vdW-DF3-opt2 run on tetragonal intermetallic Ti6VCrMn8 [I4/mmm, No. 139] finished: V/N = 12.4 Å^3/atom
DFT (PBEsol) run on rubidium hafnium chloride Rb2HfCl6, (10-11) surface slab, film thickness ~12 Å, {111}-oriented with respect to the parent cubic axes, K in place of the outermost Rb (remark: doubtful: the cells may differ in a second way, such as a distortion that only some of them made, so their differences needn't come from the stated change) finished: CBM depth below vacuum = 2.98 eV
BLYP run on tetragonal Ge1 Hg1 K2 Se4 [I-42m, No. 121], (100) surface plane, 4.0 Å thin film finished: CBM depth below vacuum = 2.91 eV
r2SCAN meta-GGA run on triclinic La2W2O9, substitutional Sn on the W site (6-fold site), on 1 of 4 sublattice sites finished: M_tot per cell = 2 μB, maximum spin magnetic moment on a single atom = 0.651 μB